Calculated properties

Formula; Space group; Theory; Remark; Result; experimental value
Sb4S3Te2Se; Pm; r2SCAN+D3(BJ); -; "density 5.387 g/cm³; mean distance to the nearest neighbour 2.620 Å; lattice constant a 11.54 Å; lattice constant b 3.999 Å; lattice constant c 12.26 Å; β of the conventional cell 91.56 °"; -
orthorhombic Ti3CoPd2Ge3; Amm2; DFT (PBEsol); -; "density 8.007 g/cm³; mean distance to the nearest neighbour 2.465 Å; lattice constant a 3.696 Å; lattice constant b 11.30 Å; lattice constant c 6.292 Å; mean distance from Pd to its 4 nearest neighbours 2.500 Å"; -
AsP3; R-3m; PBE+D3(BJ); -; "density 4.099 g/cm³; mean distance to the nearest neighbour 2.317 Å; lattice constant a 7.060 Å; lattice constant c 9.450 Å; mean distance from As to its 3 nearest neighbours 2.437 Å; mean distance from P to its 3 nearest neighbours 2.330 Å"; -
β-Ge3N4; -; DFT (PBEsol); doubtful; density 5.246 g/cm³; Ge3N4 (rhombohedral, R-3): density 5.25 g/cm³ (pycnometry)
monoclinic Al2InGa3Sb6; C2; DFT (PBEsol); -; "density 6.534 g/cm³; mean distance to the nearest neighbour 2.816 Å; lattice constant a 3.135 Å; lattice constant b 23.23 Å; lattice constant c 7.738 Å; β of the conventional cell 90.14 °"; -
orthorhombic Na12Au2CuAgO8; Amm2; DFT (PBE); -; "density 3.663 g/cm³; mean distance to the nearest neighbour 2.145 Å; lattice constant a 4.627 Å; lattice constant b 13.71 Å; lattice constant c 13.85 Å; mean distance from Cu to its 2 nearest neighbours 1.816 Å"; -
orthorhombic KNaBi8O12I2; Immm; DFT (PBEsol); -; "density 6.023 g/cm³; mean distance to the nearest neighbour 2.350 Å; lattice constant a 6.020 Å; lattice constant b 10.43 Å; lattice constant c 19.14 Å; mean distance from K to its 12 nearest neighbours 3.441 Å"; -
rhombohedral In2GaAlO6; R3; DFT (PBEsol); -; "density 6.601 g/cm³; mean distance to the nearest neighbour 1.956 Å; lattice constant a 5.205 Å; lattice constant c 13.59 Å; mean distance from Ga to its 6 nearest neighbours 2.018 Å; mean distance from In to its 6 nearest neighbours 2.186 Å"; -
rhombohedral Cd3ZnTeSe3; R3m; DFT (PBE); -; "density 5.361 g/cm³; mean distance to the nearest neighbour 2.601 Å; lattice constant a 8.741 Å; lattice constant c 10.77 Å; mean distance from Te to its 4 nearest neighbours 2.777 Å; mean distance from Se to its 4 nearest neighbours 2.654 Å"; -
rhombohedral Mg6P3BrCl2; R32; DFT (PBEsol); -; "density 2.342 g/cm³; mean distance to the nearest neighbour 2.585 Å; lattice constant a 7.817 Å; lattice constant c 15.66 Å; mean distance from Cl to its 5 nearest neighbours 2.580 Å; mean distance from Br to its 5 nearest neighbours 2.663 Å"; -
monoclinic ordered In0.5Ga0.5P; Cm; DFT (PBE); -; "density 4.359 g/cm³; mean distance to the nearest neighbour 2.431 Å; lattice constant a 6.999 Å; lattice constant b 12.13 Å; lattice constant c 6.638 Å; β of the conventional cell 90.01 °"; -
monoclinic Ti3Co2NiSi2Ge; Pm; DFT (PBE); -; "density 6.227 g/cm³; mean distance to the nearest neighbour 2.423 Å; lattice constant a 6.104 Å; lattice constant b 3.694 Å; lattice constant c 6.109 Å; β of the conventional cell 119.6 °"; -
orthorhombic MgCd2Te2S; Imm2; DFT (r2SCAN); -; "density 4.826 g/cm³; mean distance to the nearest neighbour 2.625 Å; mean distance from S to its 4 nearest neighbours 2.539 Å; mean distance from Te to its 4 nearest neighbours 2.815 Å"; -
PbAlGaO4; Cc; DFT (PBEsol); -; "density 5.969 g/cm³; mean distance to the nearest neighbour 1.852 Å; lattice constant a 5.172 Å; lattice constant b 9.291 Å; lattice constant c 8.520 Å; β of the conventional cell 90.02 °"; -
tetragonal IrPtRh2Ni2Al6; I4mm; DFT (PBE); -; "density 9.075 g/cm³; mean distance to the nearest neighbour 2.544 Å; lattice constant a 4.157 Å; lattice constant c 18.48 Å; mean distance from Ir to its 14 nearest neighbours 2.796 Å; mean distance from Pt to its 14 nearest neighbours 2.806 Å"; -
tetragonal HfGeSi2O8; I-4m2; DFT (PBE); -; "density 5.769 g/cm³; mean distance to the nearest neighbour 1.710 Å; lattice constant a 6.445 Å; lattice constant c 6.032 Å; mean distance from Hf to its 8 nearest neighbours 2.174 Å; mean distance from Ge to its 8 nearest neighbours 2.136 Å"; -
hexagonal ordered CdTe0.75Se0.25; P63mc; DFT (PBE); -; "density 5.474 g/cm³; mean distance to the nearest neighbour 2.759 Å; lattice constant a 9.205 Å; lattice constant c 7.536 Å; mean distance from Te to its 4 nearest neighbours 2.861 Å; mean distance from Se to its 4 nearest neighbours 2.707 Å"; -
Ba4Sn3PbS8; P1; DFT (r2SCAN); -; "density 4.753 g/cm³; mean distance to the nearest neighbour 2.726 Å; lattice constant a 6.169 Å; lattice constant b 6.300 Å; lattice constant c 12.38 Å; mean distance from Sn to its 3 nearest neighbours 2.582 Å"; -
rhombohedral AlInGa2S6; R3; DFT (PBEsol); -; "density 4.187 g/cm³; mean distance to the nearest neighbour 2.412 Å; lattice constant a 6.224 Å; lattice constant c 16.80 Å; mean distance from In to its 6 nearest neighbours 2.605 Å; mean distance from Al to its 6 nearest neighbours 2.413 Å"; -
Mg2SiO4; Fd-3m; DFT (PBEsol); -; "density 3.547 g/cm³; mean distance to the nearest neighbour 1.785 Å; lattice constant a 8.077 Å; mean distance from Si to its 4 nearest neighbours 1.673 Å"; density 3.56 g/cm³ (spinel, 298 K), a = 8.065 Å (γ, spinel type (ringwoodite), single crystal)
orthorhombic Sc3CuAu2Si3; Amm2; DFT (PBEsol); -; "density 7.670 g/cm³; mean distance to the nearest neighbour 2.550 Å; lattice constant a 3.943 Å; lattice constant b 11.46 Å; lattice constant c 6.485 Å; mean distance from Cu to its 12 nearest neighbours 2.815 Å"; -
In4TeSe2S; Pm; PBE+D3(BJ); -; "density 5.360 g/cm³; mean distance to the nearest neighbour 2.646 Å; lattice constant a 7.039 Å; lattice constant b 4.070 Å; lattice constant c 8.690 Å; β of the conventional cell 104.9 °"; -
orthorhombic K2PdBrCl3; Amm2; DFT (PBEsol); -; "density 2.978 g/cm³; mean distance to the nearest neighbour 2.575 Å; lattice constant a 4.141 Å; lattice constant b 10.24 Å; lattice constant c 9.751 Å; mean distance from Cl to its nearest neighbour 2.298 Å"; -
BaCaMoWO8; I-4; DFT (PBEsol); -; "density 5.535 g/cm³; mean distance to the nearest neighbour 1.913 Å; lattice constant a 5.436 Å; lattice constant c 11.88 Å; mean distance from W to its 4 nearest neighbours 1.789 Å; mean distance from Mo to its 4 nearest neighbours 1.773 Å"; -